{"formula": "neutral hydrolysis of the B-F bond of [B(OH)3-F]⁻ in water", "case": "3 further explicit waters, in pure water, dissociative path", "xc": "r2SCAN-D4/SMD//B3LYP-D4", "remark": "this method missed its lab check; the change with temperature is unreliable", "log10 of the Eyring rate per bond in s⁻¹ (80 °C, in pure water)": 7.1, "log10 of the Eyring rate per bond in s⁻¹ (160 °C, in pure water)": 6.6}
{"formula": "attack of aqueous H3PO4 that severs the Zn–O bond of Zn(OH)(H2O)2–OSn(OH)3 (a molecular model of indium, gallium, zinc or tin oxides such as IGZO or ITO)", "case": "microsolvated by 3 extra waters, 1 mol/L etchant, metal binds the entering ligand first", "xc": "r2SCAN-D4/SMD//B3LYP-D4", "remark": "this method missed its lab check; the change with temperature is unreliable; the metal has fewer neighbors than in many solids, so may react far more easily than its film; the metal may hold too few waters; ωB97M-V's barriers on metals are below measured ones; forms with a further bridge, which can be much lower, were left out", "log10 of the Eyring rate per bond in s⁻¹ (80 °C, 1 mol/L of etchant)": 10.9, "log10 of the Eyring rate per bond in s⁻¹ (160 °C, 1 mol/L of etchant)": 11.2}
{"formula": "borosilicate glass Si-O scission by HF (aqueous, cluster model SiF3-OB(OH)2)", "case": "3 additional explicit water molecules, 1 M etchant, associative mechanism", "xc": "PBE0-D3(BJ)/SMD//B3LYP-D4", "remark": "this method missed its lab check; the change with temperature is unreliable", "log10 of the Eyring rate per bond in s⁻¹ (80 °C, 1 mol/L of etchant)": 6.5}
{"formula": "the aqueous cleavage of the B-O bond of [B(OH)3-OSiH3]⁻ (a cluster model of borosilicate glass) by F⁻", "case": "3 further explicit waters, etchant at 1 mol/L, dissociative path", "xc": "LC-ωPBE-D3(BJ)/SMD//B3LYP-D4", "remark": "this method missed its lab check; the change with temperature is unreliable; continuum solvation is poor at so high a charge", "log10 of the Eyring rate per bond in s⁻¹ (80 °C, 1 mol/L of etchant)": 0.4}
{"formula": "breaking of the silicon-silicon bond in SiH(SiH3)(OH)-SiH3 (a molecular model of silicon) by the OH⁻ ion in water", "case": "3 additional explicit water molecules, 1 M etchant, associative mechanism", "xc": "PBE0-D3(BJ)/SMD//B3LYP-D4", "remark": "this method missed its lab check; the change with temperature is unreliable", "log10 of the Eyring rate per bond in s⁻¹ (80 °C, 1 mol/L of etchant)": 4.3}
{"formula": "aqueous cleavage of the Si-O bond of Si(OPO(OH)2)(OSiH3)2-OSiH3 (a cluster model of SiO2) by HF", "case": "3 additional explicit water molecules, 1 M etchant, associative mechanism", "xc": "PBE0-D3(BJ)/SMD//B3LYP-D4", "remark": "this method missed its lab check; the change with temperature is unreliable", "log10 of the Eyring rate per bond in s⁻¹ (80 °C, 1 mol/L of etchant)": 6.2}
{"formula": "aqueous cleavage of the Hf-O bond of Hf(OH)3-OZr(OH)3 (a cluster model of doped or mixed HfO2) by OH⁻", "case": "3 extra explicit H2O, [etchant] = 1 M, hydrolysis pathway", "xc": "ωB97M-V/C-PCM//B3LYP-D4", "remark": "this method missed its lab check; the change with temperature is unreliable; the metal has fewer neighbors than in many solids, so may react far more easily than its film; the metal may hold too few waters; ωB97M-V's barriers on metals are below measured ones; forms with a further bridge, which can be much lower, were left out", "log10 of the Eyring rate per bond in s⁻¹ (80 °C, 1 mol/L of etchant)": 3.3}
{"formula": "aqueous cleavage of the In-N bond of [In(OH)3-NH2]⁻ (a cluster model of InN in an alkali) by F⁻", "case": "microsolvated by 3 extra waters, 1 mol/L etchant, metal binds the entering ligand first", "xc": "ωB97M-V/C-PCM//B3LYP-D4", "remark": "this method missed its lab check; the change with temperature is unreliable; continuum solvation is poor at so high a charge; the metal has fewer neighbors than in many solids, so may react far more easily than its film; the metal may hold too few waters; ωB97M-V's barriers on metals are below measured ones", "log10 of the Eyring rate per bond in s⁻¹ (80 °C, 1 mol/L of etchant)": 9.6}
{"formula": "aqueous Ge–Ge bond scission in the Ge model cluster Ge(GeH3)(OH)2–GeH3 by HCl", "case": "3 additional explicit water molecules, 1 M preassociated etchant, direct pathway without adduct formation", "xc": "LC-ωPBE-D3(BJ)/SMD//B3LYP-D4", "remark": "this method missed its lab check; the change with temperature is unreliable; ωB97M-V's barriers for Ge and SiGe are far above those from measured etch rates", "log10 of the Eyring rate per bond in s⁻¹ (80 °C, 1 mol/L of preassociated etchant)": -9.6}
{"formula": "breaking of the silicon-silicon bond in SiH2(OH)-SiH2SiH3 (a molecular model of silicon) by the OH⁻ ion in water", "case": "3 additional explicit water molecules, 1 M etchant, associative mechanism", "xc": "PBE0-D3(BJ)/SMD//B3LYP-D4", "remark": "this method missed its lab check; the change with temperature is unreliable", "log10 of the Eyring rate per bond in s⁻¹ (80 °C, 1 mol/L of etchant)": 4.9}
{"formula": "Ta-O bond breaking by acid hydrolysis (H3O⁺, aqueous) in the TaO(OH)2-OTaO(OH)2 cluster model of Ta2O5", "case": "1 further explicit water, etchant at 1 mol/L, hydrolysis", "xc": "r2SCAN-D4/SMD//B3LYP-D4", "remark": "this method missed its lab check; the change with temperature is unreliable; rough, as its top isn't a saddle; the metal has fewer neighbors than in many solids, so may react far more easily than its film; the metal may hold too few waters; with so few waters the separated reactants lie too high, so the etchant seems too reactive; ωB97M-V's barriers on metals are below measured ones; forms with a further bridge, which can be much lower, were left out", "log10 of the Eyring rate per bond in s⁻¹ (80 °C, 1 mol/L of etchant)": 4.8, "log10 of the Eyring rate per bond in s⁻¹ (160 °C, 1 mol/L of etchant)": 6.1}
{"formula": "F⁻-induced Si–N bond scission in Si(NH2)2(OH)-NH2 (a cluster representing silicon nitride) in water", "case": "3 additional explicit water molecules, 1 M etchant, associative mechanism", "xc": "r2SCAN-D4/SMD//B3LYP-D4", "remark": "this method missed its lab check; the change with temperature is unreliable; ωB97M-V's Si-N barriers are far below those from measured etch rates", "log10 of the Eyring rate per bond in s⁻¹ (80 °C, 1 mol/L of etchant)": 3.2}
{"formula": "aqueous cleavage of the Hf-O bond of Hf(OH)3-OTi(OH)3 (a cluster model of doped or mixed HfO2) by HCl", "case": "reactants plus 3 explicit H2O, preformed etchant complex conc. 1 M, incoming group attaches to the metal first", "xc": "ωB97M-V/C-PCM//B3LYP-D4", "remark": "this method missed its lab check; the change with temperature is unreliable; the metal has fewer neighbors than in many solids, so may react far more easily than its film; the metal may hold too few waters; ωB97M-V's barriers on metals are below measured ones; forms with a further bridge, which can be much lower, were left out", "log10 of the Eyring rate per bond in s⁻¹ (80 °C, 1 mol/L of preassociated etchant)": -1.3}
{"formula": "splitting of the Si–N linkage of Si(OSiH3)2(OH)-NHSiH3 (a molecular model of silicon oxynitride) by a molecule of H3PO4 in aqueous media", "case": "3 additional explicit water molecules, 1 M etchant, associative mechanism", "xc": "r2SCAN-D4/SMD//B3LYP-D4", "remark": "this method missed its lab check; the change with temperature is unreliable; ωB97M-V's Si-N barriers are far below those from measured etch rates", "log10 of the Eyring rate per bond in s⁻¹ (80 °C, 1 mol/L of etchant)": 5.5, "log10 of the Eyring rate per bond in s⁻¹ (160 °C, 1 mol/L of etchant)": 4.9}
{"formula": "the aqueous cleavage of the Zn-O bond of Zn(OH)(H2O)2-OGa(OH)2(H2O) (a cluster model of an oxide of In, Ga, Zn or Sn, such as IGZO or ITO) by H2O2 (keeping its O-O bond)", "case": "3 further explicit waters, etchant at 1 mol/L, a path on which the metal first binds the new group", "xc": "LC-ωPBE-D3(BJ)/SMD//B3LYP-D4", "remark": "this method missed its lab check; the change with temperature is unreliable; the metal has fewer neighbors than in many solids, so may react far more easily than its film; the metal may hold too few waters; ωB97M-V's barriers on metals are below measured ones; forms with a further bridge, which can be much lower, were left out", "log10 of the Eyring rate per bond in s⁻¹ (80 °C, 1 mol/L of etchant)": 8.5}
{"formula": "aqueous reaction of water with the SiGe model cluster Si(GeH3)F2-GeH3 that breaks the Si–Ge bond", "case": "pure water, 3 explicit water molecules added, via the associative pathway", "xc": "r2SCAN-D4/SMD//B3LYP-D4", "remark": "this method missed its lab check; the change with temperature is unreliable; ωB97M-V's barriers for Ge and SiGe are far above those from measured etch rates", "log10 of the Eyring rate per bond in s⁻¹ (80 °C, in pure water)": 3.2, "log10 of the Eyring rate per bond in s⁻¹ (160 °C, in pure water)": 3.5}
{"formula": "the aqueous cleavage of the Si-N bond of Si(NH2)3-NHCH3 (a cluster model of SiCN) by water (helped by H3PO4)", "case": "3 further explicit waters, etchant at 1 mol/L, associative path", "xc": "r2SCAN-D4/SMD//B3LYP-D4", "remark": "this method missed its lab check; the change with temperature is unreliable; probably overstates the barrier, as another protonated group would leave first; another path, with a much lower barrier, may be taken instead; ωB97M-V's Si-N barriers are far below those from measured etch rates", "log10 of the Eyring rate per bond in s⁻¹ (80 °C, 1 mol/L of etchant)": 6.3, "log10 of the Eyring rate per bond in s⁻¹ (160 °C, 1 mol/L of etchant)": 7.7}
{"formula": "Sn–O bond cleavage in Sn(CH3)(OH)2-OSn(OH)2CH3 (tin-oxo photoresist cluster model) by HF in aqueous solution", "case": "microsolvated by 3 extra waters, 1 mol/L etchant, metal binds the entering ligand first", "xc": "ωB97M-V/C-PCM//B3LYP-D4", "remark": "this method missed its lab check; the change with temperature is unreliable; the metal has fewer neighbors than in many solids, so may react far more easily than its film; the metal may hold too few waters; ωB97M-V's barriers on metals are below measured ones; forms with a further bridge, which can be much lower, were left out", "log10 of the Eyring rate per bond in s⁻¹ (80 °C, 1 mol/L of etchant)": 3.5}
{"formula": "cleavage of the Ge-H bond in GeH(GeH3)2-H (Ge cluster model) by aqueous HF2⁻", "case": "1 further explicit water, etchant at 1 mol/L, direct path with no adduct", "xc": "ωB97M-V/C-PCM//B3LYP-D4", "remark": "this method missed its lab check; the change with temperature is unreliable; with so few waters the separated reactants lie too high, so the etchant seems too reactive; ωB97M-V's barriers for Ge and SiGe are far above those from measured etch rates", "log10 of the Eyring rate per bond in s⁻¹ (80 °C, 1 mol/L of etchant)": -9.2}
{"formula": "Si–O bond cleavage in the low-k organosilicate cluster model Si(CH3)(OH)2–OSiH3 by HF with H3PO4 in aqueous solution", "case": "reactants plus 3 explicit H2O, preformed etchant complex conc. 1 M, associative mechanism", "xc": "ωB97M-V/C-PCM//B3LYP-D4", "remark": "this method missed its lab check; the change with temperature is unreliable", "log10 of the Eyring rate per bond in s⁻¹ (80 °C, 1 mol/L of preassociated etchant)": -1.4, "log10 of the Eyring rate per bond in s⁻¹ (160 °C, 1 mol/L of preassociated etchant)": -0.9}
{"formula": "Si–N bond cleavage in Si(NH2)3-NHSiH3 (a silicon nitride cluster model) by HF2⁻ with NH4⁺ in aqueous solution", "case": "reactants plus 3 explicit H2O, preformed etchant complex conc. 1 M, associative mechanism", "xc": "PBE0-D3(BJ)/SMD//B3LYP-D4", "remark": "this method missed its lab check; the change with temperature is unreliable; probably overstates the barrier, as another protonated group would leave first; ωB97M-V's Si-N barriers are far below those from measured etch rates", "log10 of the Eyring rate per bond in s⁻¹ (80 °C, 1 mol/L of preassociated etchant)": 7.0}
{"formula": "neutral Si–N hydrolysis of Si(NH2)3-NHSi(OH)3 (Si3N4 cluster model) in water", "case": "pure water, 3 explicit water molecules added, via the associative pathway", "xc": "LC-ωPBE-D3(BJ)/SMD//B3LYP-D4", "remark": "this method missed its lab check; the change with temperature is unreliable; probably overstates the barrier, as another protonated group would leave first; ωB97M-V's Si-N barriers are far below those from measured etch rates", "log10 of the Eyring rate per bond in s⁻¹ (80 °C, in pure water)": 3.5, "log10 of the Eyring rate per bond in s⁻¹ (160 °C, in pure water)": 4.7}
{"formula": "aqueous cleavage of the Si-Si bond of Si(SiH3)(PH2)(OH)-SiH3 (a cluster model of silicon with phosphorus) by water", "case": "pure water, 3 explicit water molecules added, via the associative pathway", "xc": "LC-ωPBE-D3(BJ)/SMD//B3LYP-D4", "remark": "this method missed its lab check; the change with temperature is unreliable", "log10 of the Eyring rate per bond in s⁻¹ (80 °C, in pure water)": -6.5, "log10 of the Eyring rate per bond in s⁻¹ (160 °C, in pure water)": -4.6}
{"formula": "aqueous cleavage of the Si-O bond of Si-OH at a corner of the cage Si4O6, whose other corners bear H (a cluster model of SiO2) by HF with H3O⁺", "case": "reactants plus 3 explicit H2O, preformed etchant complex conc. 1 M, associative mechanism", "xc": "r2SCAN-D4/SMD//B3LYP-D4", "remark": "this method missed its lab check; the change with temperature is unreliable", "log10 of the Eyring rate per bond in s⁻¹ (80 °C, 1 mol/L of preassociated etchant)": 4.4}